DFT results

formula & symmetry & case & functional & remark & result \\
\hline
SnGeSi10 & Cm & +1.5% shear strain between [001] and [010] & DFT (PBE) & - & energy relative to the unstrained cell 0.885 meV/atom; shear stress 0.866 GPa \\
Sc3AlN4 & R-3m & -2.4% uniaxial strain along [0001] & DFT (PBEsol) & - & energy relative to the unstrained cell 8.407 meV/atom; uniaxial stress, positive in tension -10.40 GPa \\
Hf3TiN4 & R-3m & +3% biaxial strain in the (0001) plane & PET-MAD-S 1.6 (machine-learned potential) & - & energy relative to the unstrained cell 22.56 meV/atom; mean in-plane stress, positive in tension 10.74 GPa \\
Sn2SSe & Amm2 & -1% biaxial strain in the (001) plane & rev-vdW-DF2 & - & energy relative to the unstrained cell 2.149 meV/atom; mean in-plane stress, positive in tension -1.315 GPa \\
Pb5Sn5S6Te4 & Cm & -2.4% biaxial strain in the (100) plane & DFT (PBEsol) & - & energy relative to the unstrained cell 12.55 meV/atom; mean in-plane stress, positive in tension -3.177 GPa \\
Fe3Pt2Co3 & P-4m2 & -1% biaxial strain in the (001) plane & PET-OMat-S (machine-learned potential) & - & energy relative to the unstrained cell 1.832 meV/atom; mean in-plane stress, positive in tension -2.398 GPa \\
CdI2-type MgI2 & P-3m1 & +1.6% biaxial strain in the (0001) plane, other dimensions held & rVV10 & - & energy relative to the unstrained cell 3.317 meV/atom; mean in-plane stress, positive in tension 0.921 GPa \\
Mg2GeSiN4 & Pc & +2.25% uniaxial strain along [100], other dimensions held & PET-OMat-S (machine-learned potential) & - & energy relative to the unstrained cell 5.207 meV/atom; uniaxial stress, positive in tension 6.460 GPa \\
ScTaO4 (scandium tantalate) & P2_1/c & -3.6% biaxial strain in the (001) plane & DFT (PBE) & - & energy relative to the unstrained cell 28.96 meV/atom; mean in-plane stress, positive in tension -10.17 GPa \\
cubic indium(III) arsenide & F-43m & -1.6% biaxial strain in the (001) plane & DFT (LDA) & - & energy relative to the unstrained cell 3.481 meV/atom; mean in-plane stress, positive in tension -1.308 GPa \\
AlBN2 & P3m1 & -0.8% biaxial strain in the (0001) plane & SCAN & - & energy relative to the unstrained cell 2.159 meV/atom; mean in-plane stress, positive in tension -4.864 GPa \\
In2PAs & P-4m2 & +2% biaxial strain in the (100) plane & DFT (LDA) & - & energy relative to the unstrained cell 7.559 meV/atom; mean in-plane stress, positive in tension 2.340 GPa \\
GeS (germanium monosulfide) & R3m & -0.75% biaxial strain in the (0001) plane & AM05 & - & energy relative to the unstrained cell 0.821 meV/atom; mean in-plane stress, positive in tension -0.852 GPa \\
sphalerite-type cadmium telluride & - & +3.6% uniaxial strain along [001] & WC & doubtful: it includes the strain energy of another functional's geometry & energy relative to the unstrained cell 2.547 meV/atom \\
Sb2Se2Te & R-3m & +1% biaxial strain in the (0001) plane & DFT (LDA) & - & energy relative to the unstrained cell 1.300 meV/atom; mean in-plane stress, positive in tension 0.852 GPa \\
CdBrI & - & sheet, -0.8% biaxial strain in its plane & WC & - & energy relative to the unstrained cell 0.754 meV/atom; mean in-plane stress, positive in tension -0.322 N/m \\